1. bare W(100) slab, one impact of a neutral 8 eV He atom, incidence along the surface normal, impact parameter 0.70 Å with respect to first-layer W and 1.64 Å with respect to W at 1.5 Å depth, surface temperature 0 K, depth counted downward from the top host atom: r2SCAN molecular dynamics (remark: one trajectory, not a mean) kinetic energy of the projectile (at 19.8 fs) 6.58 eV, kinetic energy of the projectile (at 23.5 fs) 6.80 eV, kinetic energy of the projectile (at 30.5 fs) 7.34 eV, kinetic energy of the projectile (at 37.4 fs) 7.48 eV, kinetic energy of the projectile (at 40.8 fs) 7.55 eV, kinetic energy of the projectile (at 47.6 fs) 7.63 eV
2. bare Pt(111), one impact of a neutral 14.3 eV Xe atom, incident at 45° from the normal, on a line that passes 1.31 Å from Pt at the top and 1.61 Å from Pt at the top, slab at 0 K, depths below the host's highest atom, negative above it: r2SCAN molecular dynamics (remark: one trajectory, not a mean) kinetic energy of the projectile (at 1.3 fs) 14.37 eV, kinetic energy of the projectile (at 16.5 fs) 14.41 eV, kinetic energy of the projectile (at 30.6 fs) 14.42 eV, kinetic energy of the projectile (at 44.7 fs) 14.29 eV, kinetic energy of the projectile (at 59 fs) 13.63 eV, kinetic energy of the projectile (at 73.9 fs) 11.93 eV
3. bare m-HfO2(-111) surface, one impact of a neutral 35 eV Ar atom, normal incidence, impact parameters 0.80 Å to O (1.2 Å deep) and 1.59 Å to Hf (1.2 Å deep), slab at 0 K, depth measured from the topmost host atom, positive inward: r2SCAN molecular dynamics (remark: one trajectory, not a mean) kinetic energy of the projectile (at 1 fs) 35.03 eV, kinetic energy of the projectile (at 6 fs) 35.05 eV, kinetic energy of the projectile (at 11 fs) 34.89 eV, kinetic energy of the projectile (at 16 fs) 33.59 eV, kinetic energy of the projectile (at 21.3 fs) 27.01 eV, kinetic energy of the projectile (at 29.2 fs) 8.80 eV